Calculated properties

formula	case	method	remark	free surface segregation energy, bulk WSi₂ substitutional site → WSi₂ fracture surface (negative when surface-bound) [eV]
Cu-for-Si substitution at the CSL interface of tetragonal WSi₂(110) and WC-type TaN(0001) (Ta-terminated)	one solute atom per 0.71 nm², matched at 4:9 surface cells, rotated by 0.2°, TaN strained by 3.1% and 2.3%	DFT (r2SCAN)	not checked against measurements; an idealized interface, with no sites tried inside the TaN; the host has moments that may be an artifact; the conductor would break within itself first	-0.44